DFT results

formula; system; theory; remark; E_vac − E_CBM [eV]
GeBi₂Te₄; sheet, uniaxial strain of +2% parallel to the shortest primitive vector, no Poisson relaxation; GGA-PBEsol; -; 4.38
W2Te3S; sheet; LDA; doubtful; 4.19